- Y3AlSe2 [No. 71]: DFT (LDA) lowest zone-centre optic mode frequency (negative when imaginary) 84.01 cm⁻¹
- YAlGeO5 [No. 55], Bi_Ge center, sublattice concentration 1/4: r²SCAN+D3(BJ)-ATM energy of substitution 4.6 eV
- HgAsP [P3m1], Sn substituting for P, 1 in 9: r²SCAN+D3(BJ) lattice parameter along the a axis 3.478 Å, c lattice constant 6.944 Å, avg. dopant–NN distance (3 neighbors) 2.751 Å, relative change in volume per atom -2.971 %
- Ge5Si2C9 [No. 6]: DFT-PBEsol electronic density of states near the Fermi level (within about 0.4 eV) 0.173 states/eV per atom
- ZrTa2WC4 [No. 119], neutral V_W center, 32-atom supercell, elemental reference states: vdW-DF-cx (remark: doubtful: it includes the strain energy of another functional's geometry) defect formation energy 3.0 eV
- PrBi2O4I [No. 123], neutral V_I center, supercell of 32 atoms: DFT-PBEsol (remark: doubtful) electronic density of states near the Fermi level (within about 0.4 eV) 0.811 states/eV per atom
- PbBi3Fe3TiO12 [No. 1], neutral V_O center (site 10 of 12), supercell of 40 atoms: DFT-r2SCAN (remark: not the ground state) max. displacement of host atoms 0.345 Å
- Y2NiPdSi [No. 8]: RPA@r²SCAN mixing energy relative to Y2Ni2Si and Y2Pd2Si in the Immm structure -0.925 meV/atom
- Be6NiZn [No. 166]: DFT-PBEsol (remark: without LO-TO splitting) highest optical phonon frequency at Γ 581 cm⁻¹
- Hf2NiGe2 [No. 12], (010)-oriented surface, 3.9 Å thick: SG4 workfunction 4.3 eV
- CsRbLiDyBr6 [No. 47]: DFT-r2SCAN total magnetic moment per atom 0.5 Bohr magnetons per atom
- Nb4AlC2P [No. 187], Si_Al center, sublattice concentration 1/4: HSEsol (remark: doubtful: the cell isn't fully relaxed) electronic density of states near the Fermi level (within about 0.4 eV) 0.298 states/eV per atom
- Zr5TaCoGa2 [Cm], close pair: DFT-r2SCAN shortest Ta–Ta distance 2.990 Å
- NbWO4 [No. 109], (110)-oriented surface, 9.8 Å thick: DFT-r2SCAN specific surface energy 1.3 J/m2
- Fe7Pt6Pd [No. 123]: MACE-MPA-0 (machine-learned potential) E_form -0.2 eV per atom
- Zr3O2 [No. 167]: SCAN (remark: doubtful: it includes the strain energy of another functional's geometry) E_form -2.4 eV per atom
- Ti6MnP2 [P31m], W substituting for Ti (12-fold site), 1 in 18: r²SCAN+rVV10+SOC electronic density of states near the Fermi level (within about 0.4 eV) 0.900 states/eV per atom
- SnZnSSe [No. 156], sheet, 1 layer thick: rVV10 (remark: doubtful) VBM depth below vacuum 5.8 eV
- TaNbN2 [P-62m], (10-10) surface, 5.9 Å film: r²SCAN+SOC (remark: doubtful: it includes the strain energy of another functional's geometry) specific surface energy 3.2 J/m2
- Cu3Au-type VPt3, Mg_Pt center, with 8.33% magnesium: DFT-PBEsol lattice parameter along the a axis 3.877 Å, avg. dopant–NN distance (12 neighbors) 2.755 Å, relative change in volume per atom 0.610 %
- In2Al2BP5 [No. 8]: DFT-HSE06 computed E_g 1.5 eV
- Cu3Au-type Ni3Sn: optB86b-vdW electronic density of states near the Fermi level (within about 0.4 eV) 0.857 states/eV per atom
- Ba2CaRuO6 [No. 225]: LDA (VWN) (remark: not the ground state) electronic density of states near the Fermi level (within about 0.4 eV) 0.502 states/eV per atom, spin polarization near E_F 31.77 %, largest atomic spin magnetic moment 0.807 μB
- La2ScFeO6 [P-1], neutral La vacancy, 30-atom cell: HSEsol (remark: not the ground state; doubtful) computed width of the largest electronic gap close to E_F 1.402 eV